{"formula": "clean ruthenium (0001) surface", "case": "(cyclopentadienyl)tris(dimethylamido)hafnium adsorbed on a full inhibitor layer of trichloro(propyl)silane (bound by Si(nPr)Cl3 → SiC3H7Cl* + 2 Cl*; 1.3 per nm²), less one molecule per cell,, cell footprint 1.57 nm²", "xc": "optB88-vdW//r2SCAN+rVV10", "remark": "not checked against measurements; the inhibitors move aside, over an unknown barrier", "adsorption energy of the intact molecule, negative when bound [eV]": -2.96}